Computed values

La₂PtAuAl₆ (space group P4mm, No. 99) / r²SCAN / real part of the dielectric function at 633 nm: -4.9 / dielectric loss factor ε″ at 633 nm wavelength: 22
Ti₂NbSi (space group P4/mmm, No. 123) / r²SCAN / real part of the dielectric function at 633 nm: -1.4 / dielectric loss factor ε″ at 633 nm wavelength: 27
Th₂RuSe (space group R-3m, No. 166) / r²SCAN+rVV10 / real part of the dielectric function at 633 nm: 8.4 / dielectric loss factor ε″ at 633 nm wavelength: 18
Cu₇Ag (space group I4/mmm, No. 139) / r²SCAN / real part of the dielectric function at 633 nm: -11 / dielectric loss factor ε″ at 633 nm wavelength: 7.7